Calculated properties

Compound, Case, Functional, Remark, Adsorption energy relative to that on the clean surface (positive = destabilized) [eV]
SiHCl2 adsorbed on Si-terminated tetragonal WSi2(112) precovered with 6.4 Br per nm², 1.24 nm² cell, r²SCAN+rVV10//rev-vdW-DF2, "the same calculation in rev-vdW-DF2 missed its lab check on clean surfaces; the surface itself rearranges; the layer rearranges into a higher form than its reference, and a lower one may exist; an adsorbed state may be short-lived; the layer has a lower arrangement that the search missed", 1.17
atomic Cl adsorbed on Si-terminated CoSi2(111) precovered with 3.4 (EtCp) per nm², slab area 1.49 × 10⁻¹⁴ cm² per cell, optB88-vdW//rev-vdW-DF2, the same calculation in rev-vdW-DF2 missed its lab check on clean surfaces; the layer rearranges into a lower form than its reference; the clean surface's cell may differ in width, 0.22
Ru(Me-amd)2(CO)2 adsorbed on Ru(10-15) precovered with 23.6 B per nm², "1.69 nm² cell, Me-amd: N,N'-dimethylacetamidinate", RPBE//rev-vdW-DF2, the same calculation in rev-vdW-DF2 missed its lab check on clean surfaces; an adsorbed state may be short-lived; the search may have missed a lower arrangement of the layer; the clean surface was searched harder than the layer; it binds differently on the clean surface, 0.47
CH2OH adsorbed on Ir(211) precovered with 1.8 CH2CHCH2 per nm², 1.09 nm² cell, r²SCAN+rVV10//rev-vdW-DF2, the same calculation in rev-vdW-DF2 missed its lab check on clean surfaces; an adsorbed state may be short-lived, 0.20
Si2H6 adsorbed on Si-terminated C54-TiSi2(111) precovered with 3.9 (Cp) per nm², slab area 1.82 × 10⁻¹⁴ cm² per cell, r²SCAN+rVV10//rev-vdW-DF2, the same calculation in rev-vdW-DF2 missed its lab check on clean surfaces; an adsorbed state may be short-lived; the layer has a lower arrangement that the search missed; the clean surface's cell may differ in width; it binds differently on the clean surface, 0.25
Mo((CH3)3CN)2Cl2 adsorbed on Mo(110) precovered with 3.4 C2H5 per nm², slab area 1.75 × 10⁻¹⁴ cm² per cell, rev-vdW-DF2, this method missed its lab check on clean surfaces; it may split as it lands; an adsorbed state may be short-lived, 1.54
AlH(CH3)2 adsorbed on Al-terminated RuAl(100) precovered with 2.5 Me-amd per nm², "1.61 nm² cell, Me-amd: N,N'-dimethylacetamidinate", optB88-vdW//rev-vdW-DF2, the same calculation in rev-vdW-DF2 missed its lab check on clean surfaces; the clean surface's cell may differ in width, 0.19
RhCl3 adsorbed on the Rh(111) surface precovered with 7.9 × 10^14 NH/cm², slab area 1.01 × 10⁻¹⁴ cm² per cell, r²SCAN+rVV10//rev-vdW-DF2, the same calculation in rev-vdW-DF2 missed its lab check on clean surfaces; an adsorbed state may be short-lived; it may split as it lands; the slab's lower magnetic state isn't used, 1.28
Ni(CH2CHCH2)Cp adsorbed on Ni-terminated δ-Ni2Si(100) (axes b < a < c) precovered with 5.7 CH3 per nm², slab area 1.05 × 10⁻¹⁴ cm² per cell, r²SCAN+rVV10//rev-vdW-DF2, the same calculation in rev-vdW-DF2 missed its lab check on clean surfaces; it binds differently on the clean surface, 2.77
NbF5 adsorbed on Si-terminated NbSi2(10-12) precovered with 13.7 F per nm², slab area 1.53 × 10⁻¹⁴ cm² per cell, rev-vdW-DF2, this method missed its lab check on clean surfaces; the surface itself rearranges; an adsorbed state may be short-lived; it may split as it lands; a ligand has nearly left the adsorbed molecule; may include a further rebuilding of the surface; it binds differently on the clean surface, 0.27
Ni(CO)3(ads) on NiSi2(111) with Si termination and a precoverage of 15.6 Si/nm², slab area 1.15 × 10⁻¹⁴ cm² per cell, r²SCAN+rVV10//rev-vdW-DF2, the same calculation in rev-vdW-DF2 missed its lab check on clean surfaces; it binds differently on the clean surface, 0.20
SiH4 adsorbed on Si-terminated TaSi2(10-12) precovered with 9.2 Cl per nm², slab area 1.53 × 10⁻¹⁴ cm² per cell, r²SCAN+rVV10//rev-vdW-DF2, the same calculation in rev-vdW-DF2 missed its lab check on clean surfaces; the surface itself rearranges; an adsorbed state may be short-lived; the layer has a lower arrangement that the search missed; may include a further rebuilding of the surface; the layer is metastable; the clean surface was searched harder than the layer; it binds differently on the clean surface, 0.72